Simulation summary

Measurements on unstrained BN (hexagonal, P63/mmc) find a band gap of 5.97 eV (bulk). With GW (G0W0 from PBE), we obtain for wurtzite BN (+1.6% (101̄0) biaxial strain, out-of-plane dimension fixed) a theoretical VBM–CBM gap of 6.75 eV.
Experiment gives SiC (phase not stated) a formation enthalpy of -15 kcal/mol (298 K). Calculations on SiC (P6₃/mmc) with PBE+D3 yield a formation enthalpy of 0.49 eV atom⁻¹.
Calculations on MoSeTe (P63mc) with PBE+D3(BJ) yield a lowest ω_opt(Γ) (< 0 if imaginary) of 31.32 1/cm.
Calculations on Al2PSb (R3m) (at 2 GPa) with DFT-PBE yield a ΔV/V of -3.003 %.
With DFT-HSE06, we obtain for a 2D sheet of ordered Ge₀.₅Sn₀.₅SSe an E_vac − E_CBM of 5.32 eV.
Calculations on Na₂NiCl₄ (I4₁/amd) (ferromagnetic configuration) with DFT-PBEsol yield a volume of 22.6 Å3/atom.
Calculations on Na2TaNbO6 (R3) with GW (G0W0 from PBE) yield a theoretical direct gap Eg,dir of 4.160 eV.
Calculations on InAg₇O₄ (C2/m) (ε_biax = +0.75% in the (001) plane) with DFT-PBEsol yield a lattice constant a of 7.326 Å, a lattice parameter b of 6.301 Å, a unit-cell edge length c of 9.470 Å, a crystal density of 7.305 g cm⁻³, a mean nearest-neighbor separation of 2.080 Å and a minimum distance from O to its nearest neighbors of 2.056 Å.